When Hf on W's site beside an adatom of H in free-standing monolayer 2H-WSe2 is calculated with rev-vdW-DF2 (remark: the same atoms are lower as another defect; not checked against measurements), the formation energy when neutral (from hcp Hf, H2 gas and bcc W) is -0.27 eV.
We ran r²SCAN+rVV10 on an adatom of Li on free-standing monolayer 2H-MoSe2 (remark: depends on the cell's size; not checked against measurements) and found that its zero-charge defect formation energy, bcc lithium metal reservoir is -0.06 eV.
We ran HSE06 hybrid DFT on B interstitial inside the layer of free-standing monolayer 2H-WS2 (remark: the same atoms are lower as another defect; not checked against measurements) and found that its neutral defect formation energy (α-boron reference) is 4.28 eV.
We ran r²SCAN+rVV10 on Y_S defect in a free-standing 2H-MoS2 monolayer (remark: not checked against measurements) and found that its formation energy when neutral (from hcp Y and α-S) is 1.23 eV.